First-principles data

LiTl2FeF6 in Fm-3m, neutral Fe vacancy, 40-atom cell by evGW0@r2SCAN => calculated maximum gap around the Fermi energy 2.582 eV, calculated highest occupied to lowest unoccupied eigenvalue gap 2.582 eV